Calculated properties

DFT-r2SCAN gives monoclinic Ra$_{2}$BaLaPd$_{4}$ [P2$_{1}$/m] a Young's modulus of 37 GPa. r²SCAN+U predicts that monoclinic TiV$_{2}$MoO$_{10}$ [P2$_{1}$] has a Young's modulus of 87 GPa. DFT-r2SCAN predicts that Al38VN39 [P31m] has a Young's modulus of 321 GPa. DFT-r2SCAN predicts that trigonal Ti$_{2}$SnO$_{6}$ [P321] has a Young's modulus of 273 GPa. DFT-r2SCAN gives Gd16Si7O36(AsO4) [P1] a Young's modulus of 151 GPa. r²SCAN+rVV10 predicts that monoclinic PdAuBi$_{3}$ [Pm] has a Young's modulus of 40 GPa. r²SCAN+rVV10 gives orthorhombic In$_{3}$Al$_{7}$Sb$_{10}$ [C222] a Young's modulus of 74 GPa. r²SCAN+U predicts that monoclinic CsCu$_{3}$Co$_{4}$Ge$_{2}$O$_{12}$ [C2/m] has a Young's modulus of 107 GPa. r²SCAN+rVV10 predicts that rhombohedral Ga$_{2}$Al$_{2}$Ge$_{4}$TeSe$_{3}$ [R3m] has a Young's modulus of 56 GPa. r²SCAN+rVV10 gives GaAlTe2 [Cmc21] a Young's modulus of 34 GPa. DFT-r2SCAN predicts that triclinic Zn$_{19}$Sn(CN$_{2}$)$_{20}$ [P1] has a Young's modulus of 60 GPa. r²SCAN+U predicts that hexagonal CuBe$_{3}$AlO$_{5}$ [P6$_{3}$mc] has a Young's modulus of 303 GPa. DFT-r2SCAN predicts that triclinic Y$_{7}$MoSi$_{8}$O$_{28}$ [P1] has a Young's modulus of 161 GPa.